formula; space group; case; theory; remark; result
non-crystalline Al2O3 carrying 7.2 fluorine atoms per nm² of surface; -; O atom (bonded to C) of intact adsorbed CO, coverage 0.90 per nm²; r2SCAN on r2SCAN+rVV10 geometries; "one small patch, and a learned potential made the glass; the surface is metastable, as it has a lower form; less sure, as electrons probably drifted into a level that the hole pulls down"; "Bader charge of O (with the core hole, counting its charge) -0.57 e; adsorbate's gain of Bader electrons with the core hole (which overstates the charge transfer) 0.46"
clean (110)-oriented RuAl surface; -; "O atom (bonded to C, and to Ru of the surface; one of 3 alike) of intact adsorbed dicobalt hexacarbonyl tert-butylacetylene, coverage 1.00 per nm²"; PBEsol ΔSCF on r2SCAN+rVV10 geometries; "not checked against measurements; at best metastable, as a reacted form is lower"; core-level O 1s binding-energy shift (relative to O bonded to C in gaseous CCTBA, after adding the adsorbate-free surface's work function) -3.79 eV
InGaZnO4 in a low-density amorphous state at 4.75 g/cm³; -; "O atom (neighbours Ga at 1.82 Å (which has 3 O), Ga at 1.89 Å (4 O), In at 2.22 Å (5 O); 2.98 Å from the defect) at an O vacancy (charge +2; the missing O was bonded to 1 Ga and 2 Zn; nearest metals Ga at 2.5 Å, Zn at 2.8 Å, Zn at 2.9 Å, In at 3.0 Å and Ga at 3.7 Å), 1 eV broadening, energy scale calibrated to ZnO's measured peak"; r2SCAN with half a core hole; "such values missed their lab check; a learned potential made the glass"; "onset of the O K-edge absorption (where the cross-section reaches 0.25 Mb) 531.56 eV; centroid of the O K-edge absorption (over 528 to 548 eV) 538.82 eV; peak energy of the O K-edge absorption (1st of 5 peaks) 533.3 eV; peak energy of the O K-edge absorption (2nd of 5 peaks) 535.1 eV; peak energy of the O K-edge absorption (3rd of 5 peaks) 536.5 eV; peak energy of the O K-edge absorption (4th of 5 peaks) 539.5 eV"
a-In–Ga–Zn–O with cation ratio In:Ga:Zn = 1:1:2; -; "Zn atom (bonded to 4 O; 3.13 Å from the defect) at an O vacancy (charge +2; the missing O was bonded to 2 In and 2 Zn; nearest metals Zn at 1.7 Å, In at 2.6 Å, Ga at 3.0 Å, Zn at 3.1 Å and Zn at 3.2 Å)"; LAK on r2SCAN geometries; "such values missed their lab check; a learned potential made the glass; includes a lasting rearrangement of the glass"; quadrupole coupling C_Q of ⁶⁷Zn 23.3 MHz
Ir(111)-(2×2)-O (θ = 1/4, fcc sites); -; "C atom (bonded to 3 H and Si; C-Si 1.86 Å; one of 5 alike) of intact adsorbed SiMe3(NHSiMe3), coverage 0.98 per nm²"; PBEsol ΔSCF on r2SCAN+rVV10 geometries; not checked against measurements; core-level C 1s binding-energy shift (relative to C bonded to 3 H and Si in gaseous SiMe3(NHSiMe3), after adding the adsorbate-free surface's work function) -0.44 eV
Cl-covered Si(111); -; reaction GeCl2(g) + Cl* → GeCl3* (insertion in a surface bond) at a surface Si atom, 1.15 nm² cell; HSE06-D3(BJ)//r2SCAN+rVV10 with a ωB97M-V cluster correction; not checked against measurements; "adsorption energy before reaction (negative if bound) -0.37 eV; reaction energy (from the separated reactants to the product) 0.58 eV"
monoclinic hafnium(IV) oxide; P2_1/c; Ag_Hf, net spin 0 μB at charge +1 and 1 μB at charge 0; DD-r2SCAN; "one charge is never the lowest (negative U); the host also self-traps holes; such values missed their lab check"; vertical photoionization energy (hole release from charge +1) 3.37 eV
gaseous (SiCl3)2O; -; name: hexachlorodisiloxane; binary-encounter-Bethe (BEB) theory on Hartree-Fock orbitals with an ωB97M-V threshold; not checked against measurements; "electron-impact ionization rate coefficient (Maxwellian electrons, kT = 2 eV) 2.2e-16 m³/s; electron-impact ionization rate coefficient (Maxwellian electrons, kT = 3 eV) 2.7e-15 m³/s; electron-impact ionization rate coefficient (Maxwellian electrons, kT = 5 eV) 2.3e-14 m³/s; electron-impact ionization rate coefficient (Maxwellian electrons, kT = 10 eV) 1.4e-13 m³/s"
CCHCHCO/Rh(211); -; -; rev-vdW-DF2; this method missed its lab check; formation energy (against CH4(g), H2O(g) and H2(g)) 3.97 eV
gaseous GaBr⁺; -; doublet, cation of: gallium monobromide; ωB97X-D3(BJ); -; Ga-Br distance 2.234 Å
elementary step SiCl2I* + * → SiClI* + Cl* on C54-TiSi2(111) with Si termination; -; -; harmonic transition-state theory on rev-vdW-DF2; this method missed its lab check on barriers; "log10 of the forward rate constant in s⁻¹ (200 °C) 10.0; log10 of the forward rate constant in s⁻¹ (300 °C) 10.5; log10 of the forward rate constant in s⁻¹ (400 °C) 10.8; log10 of the backward rate constant in s⁻¹ (300 °C, per site at unit coverages) 11.0"
polar orthorhombic ZrO2 with Ge substituting for 9.38% of the cations; -; stress-free, one quasi-random Zr29Ge3O64 cell; DFT (LDA); "not checked against measurements; the polar phase is strongly distorted"; "lattice constant a 5.234 Å; lattice constant b 4.983 Å; lattice constant c 5.019 Å"
SiO2(101) (α-cristobalite, 4.9 single silanols/nm²); -; "reaction O-SiH3* + H → O-SiH2* + H2 (hydrogen abstraction by a radical; following O-H* + SiH3(NiPr2) → O-SiH3* + HNiPr2; the grafted Si is bonded to one O of the surface), 1.63 nm² cell"; r2SCAN+rVV10; -; "H-H distance at the transition state (a bond that the reaction forms) 1.93 Å; Si-H distance at the transition state (a bond that the reaction breaks) 1.49 Å"
near-interface oxygen vacancy in a-HfO2/a-In3GaZn2O8; -; 5.0 Å into the amorphous In3GaZn2O8 from interface 1, at a site bonded to 3 Ga + 1 Zn, Fermi level at the VBM of amorphous In3GaZn2O8, against O2 molecules; DFT (r2SCAN); "one site in one model; the defect moves or rebonds away from this site; a lower structure may be missing; not checked against measurements"; formation energy (charge +2) -0.31 eV
nitrided Si(001)/SiO2 stack; -; "Si atom (bonded to 1 O at 1.64 Å, 1 F at 1.66 Å and 2 Si at 2.33 Å; bonded to the added F; 1.3 Å into the Si from the interface) at a regular Si-Si bond with added F (charge +1; 1.2 Å into the Si from the interface) in a stack"; r2SCAN ΔSCF on HSE06 geometries; "atoms' shifts narrowly missed their lab check; one small model of the interface; the frozen core made Si's shifts 12% too large in test molecules"; core-level Si 2p binding-energy shift (relative to the same atom without the defect) 1.61 eV
the gas-phase dissociative ionization e⁻ + ZnMe(NEtMe) → ZnMe + NEtMe⁺ (rearranged) + 2 e⁻; -; -; ωB97M-V//ωB97X-D3(BJ); not checked against measurements; thermochemical threshold energy at 0 K 8.19 eV
cubic elemental tantalum; Im-3m; substitutional La solute on the Ta site at a coherent (112) twin boundary, after sliding sideways from the ideal structure; DFT (r2SCAN); -; "Bader charge of La (on the site nearest the fault plane) 0.20 e; distance from La to its nearest atom (on the site nearest the fault plane) 2.849 Å; Bader charge of La (far from the fault) 0.13 e; distance from La to its nearest atom (far from the fault) 2.938 Å; relaxation volume (far from the fault) 7.9 Å³"
electron-induced heterolytic cleavage SnBrI → SnI⁺ + Br⁻ in the gas phase; -; -; PBE0-D3(BJ)//ωB97X-D3(BJ); not checked against measurements; thermochemical threshold energy at 0 K 7.06 eV
the reaction MoO2(NH2)Br* + H* → MoO2(NH2)* + HBr* on Mo/N-terminated β-Mo2N(001); -; -; rev-vdW-DF2; this method puts whole depositions too far uphill; reaction energy (each species adsorbed separately) 2.42 eV
cubic Al2La; Fd-3m; Vac_Al; PBEsol + dilute-defect thermodynamics with r2SCAN vibrations; the same calculation in r2SCAN missed its lab check on diffusion in compounds; "log10 of the equilibrium concentration per lattice site at 400 °C (stoichiometric crystal) -10.7; log10 of the equilibrium concentration per lattice site at 400 °C (0.2 at.% excess Al) -13.6; log10 of the equilibrium concentration per lattice site at 400 °C (0.2 at.% excess La) -7.3"
gas-phase DEA reaction CoF2 + e⁻ → CoF⁻ + F; -; -; r2SCAN-D4//ωB97X-D3(BJ); not checked against measurements; thermochemical threshold energy at 0 K 3.78 eV
oxygen-doped wurtzite Al0.75Sc0.25N (6.25% of the anion sites) with 2.08% compensating cation vacancies; -; (0001) film at -2% biaxial strain, one quasi-random Al35Sc12N45O3 cell; r2SCAN+rVV10; -; "volume per cation site 21.97 Å³; c/a ratio 1.613; mean internal parameter u 0.3850; mean in-plane stress (positive if tensile) -7.4 GPa"
gas-phase dissociative ionization e⁻ + SiHMe(OEt)2 → SiMe(OEt)2⁺ + H + 2 e⁻; -; -; r2SCAN-D4//ωB97X-D3(BJ); not checked against measurements; thermochemical threshold energy at 0 K 9.70 eV
a-In–Ga–Zn–O with cation ratio In:Ga:Zn = 5:1:3; -; "O atom (bonded to 2 In and 3 Zn; 3.15 Å from the defect) at interstitial H (charge -1; as H on metal; nearest metals Zn at 1.7 Å, In at 1.9 Å, In at 2.9 Å, Zn at 3.1 Å and In at 3.5 Å)"; LAK on r2SCAN geometries; "such values missed their lab check; a learned potential made the glass; usually not the lowest form at this charge; includes a lasting rearrangement of the glass"; quadrupole coupling C_Q of ¹⁷O 1.80 MHz